Formula; Space group; System; measured; Method; Result
B2O3; C2; -; B2O3 (phase not stated): formation enthalpy = -305.3 kcal/mol (298 K); r²SCAN+rVV10; formation energy from the elements -2.55 eV per atom
wüstite (FeO); -; non-spin-polarized; -; r²SCAN+U; calculated bandgap 2.05 eV
Bi2O2Te; I4/mmm; -; -; r²SCAN+D4; formation energy from the elements -1.00 eV per atom
Cu3VSe4; P-43m; -; -; r²SCAN; calculated bandgap 0.99 eV